Crystal & Symmetry & Functional & Remark & Bulk modulus B0 [GPa] \\
\hline
Hg2SnGeAs3P & P1 & PET-MAD-S 1.6 (machine-learned potential) & - & 61 \\
ordered Mg0.75Hg0.25S & #215 & PET-OMAD-S (machine-learned potential) & - & 57 \\
MoAu5 & #65 & DFT-HSE06 & not the ground state & 135 \\
Mo5Nb3 & #123 & PET-OMAD-S (machine-learned potential) & - & 218 \\
Ca6Mg2C & #225 & DFT-PBEsol & - & 25 \\
ordered Mg0.25Zn0.25Cd0.5Te & #8 & PET-MAD-S 1.6+D3(BJ) (machine-learned potential) & - & 41 \\
Li2RuIn & #216 & DFT-HSE06 & - & 81 \\
MgInGaTe4 & I-4 & DFT-PBEsol & - & 28 \\
ordered Hf0.5Ti0.5MoN2 & #10 & DFT-PBEsol & - & 323 \\
In3AlAs3Bi & #160 & DFT-PBEsol & - & 51 \\
ordered GaP0.4As0.6 & #119 & PET-OMAD-S (machine-learned potential) & - & 69 \\
ordered Mg0.25Cd0.25Zn0.5S & #121 & PET-MAD-S 1.6+D3(BJ) (machine-learned potential) & - & 69 \\
Ti2MoCu & #123 & DFT-PBEsol & - & 157 \\
Mn3Co4Pb & #139 & PET-OMat-S (machine-learned potential) & - & 168 \\
Rb2SnHg2Te4 & #12 & DFT-PBEsol & - & 21 \\
CaZn2GaSi & #107 & PET-OMat-S (machine-learned potential) & - & 62 \\
LiAg3Ge2O6 & #4 & SevenNet-0 (machine-learned potential) & - & 66 \\
CdIrZn2 & #119 & DFT-PBEsol & - & 154 \\
Nb2MoRu4Ag & #123 & MACE-MPA-0 (machine-learned potential) & - & 242 \\
BiInO2S & #99 & SevenNet-l3i5 (machine-learned potential) & - & 80 \\
LiBaAgVSe4 & #82 & DFT-PBEsol & - & 41 \\
MgZnGeSe4 & I-4 & DFT-PBEsol & - & 37 \\
BaSrHf3S8 & Cm & DFT-PBEsol & - & 54 \\
Ti3AlB4 & #47 & PET-OMAD-S (machine-learned potential) & - & 185 \\
Na2CaO2 & #164 & DFT-PBEsol & - & 66 \\
ordered PtI0.75Br1.25 & #1 & PET-OMat-S (machine-learned potential) & - & 4 \\
GaAlBSb3 & Imm2 & DFT-PBEsol & - & 64 \\
YScZn6 & #123 & MACE-MPA-0 (machine-learned potential) & - & 71 \\
Ta2W3CN4 & P3m1 & MACE-MPA-0 (machine-learned potential) & - & 374 \\
ZrNbRu & #107 & DFT-HSE06 & - & 193 \\
CaRuCoAs2 & #119 & DFT-HSE06 & doubtful: it relaxed to a cell whose proportions differ from the given one's by over 8% & 108 \\
PdCuAl2 & #123 & DFT-PBEsol & - & 153 \\